DFT results

Zr3AlP (Cmcm) / PBEsol / energy of formation: -0.8 eV/atom